Calculated properties

- gas-phase dissociative ionization e⁻ + Si(tBu)F3 → SiF3⁺ + tBu + 2 e⁻: PBE0-D3(BJ)//ωB97X-D3(BJ) (remark: not checked against measurements) Eth (thermochemical, 0 K) 12.93 eV
- dissociative ionization of gaseous C₂F₅Br into CF₃CFBr + F⁺ + 2 e⁻ by electron impact, parent molecule: bromopentafluoroethane: PBE0-D3(BJ)//ωB97X-D3(BJ) Eth (thermochemical, 0 K) 22.20 eV
- the gas-phase dissociative electron attachment e⁻ + Fe(iPr-amd) → Fe⁻ + iPr-amd, iPr-amd: N,N'-diisopropylacetamidinato: r2SCAN-D4//ωB97X-D3(BJ) (remark: not checked against measurements; a ground state's spin is unsure) Eth (thermochemical, 0 K) 2.63 eV
- gas-phase dissociative electron attachment e⁻ + GeMe3(Me-amd) → GeMe2(Me-amd) + CH3⁻, Me-amd: N,N'-dimethylacetamidinato: B2GP-PLYP-D3(BJ)//ωB97X-D3(BJ) (remark: not checked against measurements) Eth (thermochemical, 0 K) 3.41 eV
- e + ZrHF₂ → F + ZrHF+ + 2e (dissociative ionization, gas phase): r2SCAN-D4//ωB97X-D3(BJ) (remark: not checked against measurements) Eth (thermochemical, 0 K) 14.02 eV
- dissociative ionization of gaseous NbI₅ into NbI₄ + I⁺ + 2 e⁻ by electron impact: PBE0-D3(BJ)//ωB97X-D3(BJ) (remark: not checked against measurements; includes a large, rough spin-orbit shift) Eth (thermochemical, 0 K) 11.79 eV
- dissociative electron capture by gaseous NbFCl₂ to give NbFCl + Cl⁻: CCSD(T)//ωB97X-D3(BJ) (remark: not checked against measurements) Eth (thermochemical, 0 K) 0.83 eV
- electron-impact fragmentation of CH₂=NH gas into the cation HCNH⁺ and the atomic anion H⁻, parent molecule: methanimine: ωB97M-V//ωB97X-D3(BJ) (remark: not checked against measurements) Eth (thermochemical, 0 K) 10.32 eV
- gas-phase ion-pair formation e⁻ + TiCp(OMe)3 → TiCp(OMe)2⁺ + OCH3⁻ + e⁻: B2GP-PLYP-D3(BJ)//ωB97X-D3(BJ) (remark: not checked against measurements) Eth (thermochemical, 0 K) 8.39 eV
- reaction AlH₂(OH₂)(g) + e⁻ → AlH₂⁻(g) + H₂O(g): CCSD(T)//ωB97X-D3(BJ) (remark: not checked against measurements) Eth (thermochemical, 0 K) -0.50 eV
- dissociative electron capture by gaseous AsFBr to give AsF + Br⁻: CCSD(T)//ωB97X-D3(BJ) (remark: not checked against measurements) Eth (thermochemical, 0 K) -0.63 eV
- dissociative ionization of gaseous H₂O₂ into HO₂ + H⁺ + 2 e⁻ by electron impact, parent molecule: hydrogen peroxide: CCSD(T)//ωB97X-D3(BJ) Eth (thermochemical, 0 K) 17.28 eV
- the gas-phase dissociative electron attachment e⁻ + GaH(NH2)2 → GaH(NH2)⁻ + NH2: CCSD(T)//ωB97X-D3(BJ) (remark: not checked against measurements) Eth (thermochemical, 0 K) 2.72 eV
- gas-phase ion-pair formation e⁻ + Al(acac) → Al⁺ + acac⁻ + e⁻, acac: acetylacetonato: r2SCAN-D4//ωB97X-D3(BJ) (remark: not checked against measurements) Eth (thermochemical, 0 K) 8.53 eV
- gas-phase dissociative electron attachment e⁻ + B(NMe2) → B + NMe2⁻: PBE0-D3(BJ)//ωB97X-D3(BJ) (remark: not checked against measurements) Eth (thermochemical, 0 K) 4.70 eV
- Cl⁺ + Pt + 2e⁻ channel in the electron ionization of gas-phase PtCl: r2SCAN-D4//ωB97X-D3(BJ) (remark: not checked against measurements; a ground state's spin is unsure) Eth (thermochemical, 0 K) 16.43 eV